compound & symmetry & theory & density of states within about 0.2 eV of the Fermi level [states/eV per atom] & shear modulus (Hill average) [GPa] & Young's modulus (Hill average) [GPa] & elastic constant C11 [GPa] & elastic constant C12 [GPa] & elastic constant C13 [GPa] \\
\hline
Al$_3$Pt$_4$Ti & I4/mmm & N12 & 0.459 & 48.69 & 134.9 & 289.8 & 155.1 & 131.7 \\